Calculated properties

monoclinic BaNiPdGa [P2<sub>1</sub>/m] (superlattice period 2 + 2) was studied in SevenNet-0 (machine-learned potential), where its E<sub>form</sub> equals -0.5 eV/atom.
HfMn4Zn [F-43m] was studied in SevenNet-l3i5 (machine-learned potential), where its E<sub>form</sub> equals -0.1 eV/atom.